DFT results

Task: estimate the optB88-vdW result for TaRh$_{2}$Ni (P4/mmm).
Answer: volume 14.1 Å³ per atom

Task: estimate the r²SCAN result for CsInS$_{2}$ (I-4m2).
Answer: volume 29.6 Å³ per atom